First-principles data

crystal; space group; method; remark; result
K5PdSb2; R-3m; DFT-r2SCAN; the magnetic order is undecided; net magnetic moment 0.00 μB/atom
CMn2N3; R-3m; DFT-r2SCAN; -; volume 10.2 Å³/atom